| Crystal | Case | Method | Remark | Result |
|---|---|---|---|---|
| SiO₂ on the (001) surface of Si₀.₇₅Ge₀.₂₅ constrained in plane to the silicon lattice | O atom (bonded to 2 Si at 1.65 Å with an angle of 147°; 4.2 Å from the defect's centre; 0.2 Å into the Si0.75Ge0.25 from the interface) at interstitial H (charge -1; 0.2 Å into the amorphous SiO2 from the interface) in a stack | HSE06 | one small model of the interface; the alloy is an ordered stand-in | oxygen partial atomic charge (IAO scheme, ground state) -0.89 e |
| Ti-O bond breaking by F⁻(aq) in TiO₂ modeled as a Ti(OH)₃-OTi(OH)₃ cluster | plus 3 explicit H2O, etchant conc. 1 M, route beginning with attachment of the incoming group to the metal | ωB97M-V/C-PCM//B3LYP-D4 | this method missed its lab check; the metal has fewer neighbors than in many solids, so may react far more easily than its film; the metal may hold too few waters; ωB97M-V's barriers on metals are below measured ones; forms with a further bridge, which can be much lower, were left out | ΔG‡ at 25 °C (maximum rise in G from the reactants or any prior minimum) 46.5 kJ/mol; log10(k_Eyring/s⁻¹) per bond at 25 °C with 1 mol/L etchant 4.6 |
| the reaction Nb(CH3O)5(g) + 2 SiH4(g) → NbSi2(s) + 5 CO(g) + 23/2 H2(g) | - | CCSD(T) with measured sublimation enthalpies and rev-vdW-DF2's formation energy of the solid | - | enthalpy change of the reaction at 298 K 5.36 eV |
| (101) face of α-cristobalite (SiO₂) bearing 4.9 single silanols (≡Si–OH) per square nanometre | reaction O-InMe2* + O → O-InMe(CH2)* + OH (hydrogen abstraction by a radical; following O-H* + InMe3 → O-InMe2* + CH4; the grafted In is bonded to one O and one OH of the surface), in-plane supercell area of 1.63 nm² | r2SCAN+rVV10 | - | computed energy gap of the unreacted thin slab including surface states 5.19 eV; computed band gap of the thin slab at the transition state (surface states included) 1.77 eV; computed thin-slab band gap including surface states after the reaction and removal of any gaseous product 3.05 eV |
| ZB indium phosphide | interstitial Ar atom, each chemical potential set to the energy per atom of the pure element | HSE06 | a lower state may be missing; not checked against measurements | defect formation energy at mid-gap 4.13 eV; stable charge state q at midgap EF 0.00 e; formation energy at the VBM for charge state 0 4.13 eV |
| Langmuir–Hinshelwood reaction NH(a) + O(a) → OH(a) + N(a) on the Si-terminated (011) face of IrSi (Miller indices for b < a < c) | - | r2SCAN+rVV10//rev-vdW-DF2 | the same calculation in rev-vdW-DF2 missed its lab check | transition-state energy relative to the separately adsorbed reactants 0.21 eV |
| the gas-phase ion-pair formation e⁻ + SiHFBr → SiFBr⁺ + H⁻ + e⁻ | - | PBE0-D3(BJ)//ωB97X-D3(BJ) | not checked against measurements | 0 K thermochemical threshold energy 11.10 eV |
| amorphous phase of In-Ga-Zn-O with 4:2:3 cation stoichiometry | O atom (of a hydroxyl; neighbours Ga at 1.93 Å (which has 4 O), In at 2.28 Å (6 O); H at 1.010 Å; 1.01 Å from the defect) at interstitial H (charge +1; as a hydroxyl; nearest metals Ga at 2.4 Å, In at 2.7 Å, Ga at 2.8 Å, In at 2.8 Å and In at 2.8 Å) | LAK ΔSCF on r2SCAN geometries | a learned potential made the glass; without the cell's charged background, about 0.2 eV higher per unit of positive charge | core-electron binding energy shift ΔCEBE of O 1s from the O mean in the defect-free film 1.66 eV |